Computed values

compound	symmetry	method	remark	highest-frequency Γ mode without LO–TO splitting [1/cm]
Zn3Hg2S2Se3	#160	r2SCAN	without LO-TO splitting	316